Computed values

We ran r2SCAN+D3(BJ) on a neutral vacancy on the O sublattice (V_O) (3-fold site) in CuO3S [C2/m] (30-atom simulation cell) and found that its M_tot per cell is 0.000 Bohr magnetons and its largest single-site spin moment (m_max) is 0.567 Bohr magnetons.
We ran r2SCAN meta-GGA on neutral Ir on the Sc site (Ir_Sc) in BiIrO8Sc2 [Cmmm] (24-atom simulation cell) (remark: not the ground state; doubtful: the moment doesn't fit the electron count, so bands are partly filled on this k-mesh) and found that its M_tot per cell is 1.868 Bohr magnetons and its largest single-site spin moment (m_max) is 0.817 Bohr magnetons.
When a substitutional P impurity at the O site (P_O) (4-fold site) in fergusonite lutetium niobate [C2/c] (dopant: P, 12.5%) is calculated with r2SCAN+D3(BJ)-ATM, the M_tot per cell is 1 Bohr magnetons and the largest single-site spin moment (m_max) is 0.455 Bohr magnetons.
When a substitutional Nb impurity at the Zr site (Nb_Zr) in ordered BaZr0.5Ti0.5O3 [Fm-3m] (1 out of 4) is calculated with HISS (remark: doubtful), the M_tot per cell is 0.500 Bohr magnetons and the largest single-site spin moment (m_max) is 0.097 Bohr magnetons.
We ran r2SCAN meta-GGA on a substitutional Zr impurity at the Cu site (Zr_Cu) in stannite Cu2SiTe4Zn [I-42m] (1 out of 10) (remark: doubtful) and found that its M_tot per cell is 0.250 Bohr magnetons and its largest single-site spin moment (m_max) is 0.085 Bohr magnetons.
We ran revPBE0 on Bi substituting for Te (next to 4 Hg) in Hg3ZnSeTe3 [R3m] (1 in 12) (remark: doubtful) and found that its M_tot per cell is 0.003 Bohr magnetons and its largest single-site spin moment (m_max) is 0.002 Bohr magnetons.
We ran r2SCAN meta-GGA on As substituting for P in H2MnP2O7 [C2/c] (1 in 8) and found that its M_tot per cell is 20 Bohr magnetons and its largest single-site spin moment (m_max) is 4.375 Bohr magnetons.
We ran DFT-LDA on a neutral vacancy on the K sublattice (V_K) in Cl2KTl [R-3m] (28-atom simulation cell) and found that its M_tot per cell is 0.982 Bohr magnetons and its largest single-site spin moment (m_max) is 0.080 Bohr magnetons.